Simulation summary

Task: estimate the PBE+U result for Au₄EuAs₄P₂ (space group No. 15).
Answer: largest single-site spin moment (m_max) 6.760 μ_B

Task: estimate the DFT-PBE result for Ce2YScO6 (space group P3m1) (at 4 GPa).
Answer: largest single-site spin moment (m_max) 0.821 μ_B

Q: What does DFT-PBE give for Mn₃Ta₇B₈ (space group No. 191)?
A: The largest single-site spin moment (m_max) is 0.940 μ_B.

Q: What does PBE+U give for MnSr₃Si₂O₈ (space group No. 15)?
A: The largest single-site spin moment (m_max) is 4.620 μ_B.